In the lab, In2S3 (β, I41/amd) shows a smallest direct gap of 2.0 eV (300 K, optical). Within HSEsol, In2S3 (R-3c) is found to have a theoretical min. direct gap of 1.335 eV.
Within r2SCAN meta-GGA, RuRe₂B₂ (#127) is found to have a calculated density of 15.21 g/cc, an average nearest-neighbour interatomic distance of 2.133 angstrom, a length of lattice vector a of 5.455 angstrom, a cell length c of 3.633 angstrom and a mean distance d_avg of the 4 nearest atoms from the Ru site of 2.182 angstrom.
YLiPCl (#160) (+1.5% biaxial strain in the (0001) plane) was studied in PET-MAD-S 1.6+D3(BJ) (machine-learned potential), where its volume equals 22 A^3/atom.
Within r²SCAN+D3(BJ), ordered PtTe₀.₅Se₁.₅ (#10) is found to have a volume of 22 A^3/atom.